Calculated properties

AgGaSe2 [Ibam] | LDA (remark: doubtful: it includes the strain energy of another functional's geometry) | energy of formation: -0.25 eV per atom [measured: AgGaSe2 (I-42d): formation enthalpy -239.4 kJ/mol (298 K, EMF)]
BaCuSeF [P4/nmm, No. 129] | PET-MAD-S 1.6 (machine-learned potential) | energy of formation: -2.28 eV per atom
Ba6W3O14 [P3, No. 143] | LDA (remark: doubtful: it includes the strain energy of another functional's geometry) | energy of formation: -2.94 eV per atom
In5BP2As4 [P4mm, No. 99] | TM (remark: doubtful: it includes the strain energy of another functional's geometry) | energy of formation: 0.18 eV per atom
Na2CdSiSeS3 [P2, No. 3] | r²SCAN | energy of formation: -1.03 eV per atom
MgNi2O3 [C2/m] | r²SCAN (remark: doubtful: two programs disagree under PBEsol) | energy of formation: -1.79 eV per atom
In2AlAs2Sb [P-3m1, No. 164] | r²SCAN | energy of formation: -0.13 eV per atom
SrAlBi2 [P4/mmm, No. 123] | PET-OMAD-S (machine-learned potential) | energy of formation: -0.34 eV per atom
WSnS2Se2 [P-3m1, No. 164] | r²SCAN-L (remark: doubtful: it includes the strain energy of another functional's geometry) | energy of formation: -0.36 eV per atom
LaPd2Zn2 [I4/mmm, No. 139] | HSE06 | energy of formation: -0.76 eV per atom
NbRu4Ge3 [I4/mmm, No. 139] | GAM | energy of formation: -0.52 eV per atom
Ga2BPAs2 [Imm2, No. 44] | PET-OMAD-S (machine-learned potential) | energy of formation: -0.15 eV per atom
Mg2Pt4AlGa3 [C2/c, No. 15] | PET-OMAD-S (machine-learned potential) | energy of formation: -0.70 eV per atom
Mo2IrCu2Pt3 [Pmm2, No. 25] | PET-OMat-S (machine-learned potential) | energy of formation: -0.14 eV per atom
AlVTa2O8 [I-4, No. 82] | r²SCAN | energy of formation: -3.02 eV per atom
CuPdAu7 [P-31m, No. 162] | GGA-PBEsol | energy of formation: -0.02 eV per atom